r2SCAN predicts that the recoil ejection of HF from the surface of bare amorphous HfO2 plus 10.0 HF/nm² (whole HF group kicked along the outward surface normal, 1 F–Hf bond to the surface, group's F atom 1.84 Å below the topmost atom, 1.19 nm² cell, 0 K) (remark: a learned potential made the glass) has a length of its F-Hf bond to the surface (before the kick) of 2.50 Å, a F-H bond length within the group (before the kick) of 1.03 Å, a total Bader charge of the group (before the kick) of -0.05 e, a Bader charge of the kicked F (before the kick) of -0.81 e and a mean Bader charge of the Hf bonded to it (before the kick) of 2.68 e.